Crystal; Space group; System; Method; Remark; Result
tetragonal intermetallic Fe2PtNi; I4/mmm; -; PBEsol; -; heat of formation -0.14 eV per atom
intermetallic Y3ScIn4; -; film, in (110) orientation,, thickness ~10 Å, Al replacing the outermost In atoms; r²SCAN; -; mean density of states in a window of roughly ±0.2 eV centred on E_F 0.634 states/eV per atom
rhombohedral intermetallic Ti2Mo3; R-3m; Nb dopant on a Mo site (8-fold site), substituted fraction x = 1/21; r²SCAN+rVV10; -; mean density of states in a window of roughly ±0.4 eV centred on E_F 1.003 states/eV per atom
Na2UI6; R-3; -; rVV10; -; magnetic moment per atom 0.22 μB per atom
orthorhombic Ti5Ge2Si; Fmmm; neutral Si-on-Ti antisite defect (11-fold site), cell size N_atoms = 32; HSE06; -; mean density of states in a window of roughly ±0.4 eV centred on E_F 0.655 states/eV per atom
tetragonal PH4Br (phosphonium bromide); P4/nmm; atomically thin sheet, 3 layers thick; HISS; -; CBM depth below vacuum 3.23 eV
hexagonal barium gold copper arsenide Ba2AuCuAs2; P-6m2; -; HSE06; -; mean density of states in a window of roughly ±0.4 eV centred on E_F 0.057 states/eV per atom
orthorhombic intermetallic Ni6AgIn4Bi; Imm2; -; LDA; -; mean density of states in a window of roughly ±0.4 eV centred on E_F 0.569 states/eV per atom
trigonal TaMo3S7Te; P3m1; neutral Mo vacancy defect (site 1 of 3), supercell size: 36 atoms, reference: pure elements; HSE06; doubtful: it includes the strain energy of another functional's geometry; E_form 4.67 eV
monoclinic barium hafnium telluride Ba2HfTe4; P21/m; vanadium dopant on a Hf site, substituted fraction x = 1/4; TM; -; "calculated largest spacing between adjacent energy levels near the Fermi level 0.472 eV; calculated electronic gap between occupied and empty levels 0.252 eV"
CaInN; P4/nmm; -; PBEsol; -; lowest zone-centre optic mode frequency (negative when imaginary) 105.0 cm⁻¹
orthorhombic barium tin sulfide BaSnS3; Pnma; (001) slab, slab thickness = 21.8 Å; HSE06; -; surface energy σ 0.55 J/m^2